The (310) surface plane of Fe4Ir [I4/m, no. 87] was studied in r2SCAN, where its surface energy γ equals 2.5 J/m2.